First-principles data

With r²SCAN, we obtain for the (10-10) facet of hexagonal Pd2Mg5 (space group #194) a surface energy γ of 1.00 J m-2. With r²SCAN, we obtain for the (001) surface of WIr2 (space group Cmcm) a surface energy γ of 2.94 J m-2. Calculations on the (311) facet of cubic In32P31F (space group #215) with r2SCAN+rVV10 (remark: may be polar) yield a surface energy γ of 1.00 J m-2. With r²SCAN, we obtain for the (20-1) facet of monoclinic Sn2Cu2Ca (space group #12) a surface energy γ of 0.92 J m-2. With r²SCAN, we obtain for the (010) surface of LaMg5Zn2 (space group Immm) a surface energy γ of 0.93 J m-2. Calculations on the (0001) facet of trigonal GaAuTe (space group #164) with r²SCAN yield a surface energy γ of 0.03 J m-2. Calculations on the (103) facet of tetragonal Cu2OsHf3 (space group #123) with r²SCAN yield a surface energy γ of 1.94 J m-2. Calculations on the (01-1) facet of triclinic InAg16Y15Se32 (space group #1) with r²SCAN (remark: perhaps lowered by a distortion) yield a surface energy γ of 0.57 J m-2. Calculations on the (11-21) facet of hexagonal Ga2Fe6B (space group #189) with r²SCAN yield a surface energy γ of 2.05 J m-2. With r²SCAN, we obtain for the (111) facet of cubic Bi4Ni3Nd3 (space group #220) (nonmagnetic calculation) a surface energy γ of 1.00 J m-2. Calculations on the (01-11) surface of InAlN2 (space group P3m1) with r²SCAN (remark: may be polar) yield a surface energy γ of 1.94 J m-2. Calculations on the (21-34) surface of Sc3TiO6 (space group R-3) with r2SCAN+rVV10 yield a surface energy γ of 1.55 J m-2. Calculations on the (010) surface of MgCdSeS (space group Pca21) with r²SCAN yield a surface energy γ of 0.39 J m-2. Calculations on the (101) facet of tetragonal Al8Mn4Sc (space group #139) with r²SCAN yield a surface energy γ of 1.68 J m-2. With r²SCAN, we obtain for the (110) facet of cubic Ni4Cu3BiO12 (space group #204) a surface energy γ of 1.18 J m-2. Calculations on the (110) surface of Sb2TeSe5 (space group Cmcm) with r2SCAN+rVV10 yield a surface energy γ of 0.14 J m-2. With r2SCAN+rVV10, we obtain for the (011) facet of double perovskite MgCa2TeO6 (remark: perhaps lowered by a distortion) a surface energy γ of 2.43 J m-2. With r²SCAN, we obtain for the (112) facet of tetragonal AlZn8Si7Sb16 (space group #82) a surface energy γ of 0.68 J m-2. Calculations on the (210) surface of DyRhO3 (space group Pnma) with r²SCAN yield a surface energy γ of 2.08 J m-2. With r2SCAN+rVV10, we obtain for the (111) facet of tetragonal GaNbCo2 (space group #123) a surface energy γ of 2.32 J m-2. Calculations on the (011) facet of orthorhombic Ga6Rh5 (space group #71) with r²SCAN yield a surface energy γ of 1.47 J m-2. Calculations on the (100) facet of tetragonal BaLi2SiS4 (space group #121) with r²SCAN yield a surface energy γ of 0.50 J m-2. Calculations on the (111) facet of cubic Y2Pb2O7 (space group #227) with r²SCAN (remark: may be polar) yield a surface energy γ of 1.03 J m-2. With r2SCAN+rVV10, we obtain for the (110) facet of orthorhombic GeSeS (space group #24) a surface energy γ of 0.53 J m-2.